Simulation summary

| formula | system | theory | remark | Cl 2p3/2 CLS vs. Si-bonded Cl in gas-phase SiCl₄ (WF of the adsorbate-free surface added) [eV] |
|---|---|---|---|---|
| clean Ru(0001) surface | Cl atom (bonded to 3 Ru of the surface) of reacted SiCl4 (split into Cl3Si (on Ru) and Cl (on Ru)), θ = 0.99 nm⁻² | PBEsol ΔSCF on r2SCAN+rVV10 geometries | not checked against measurements; other products may be lower | -2.59 |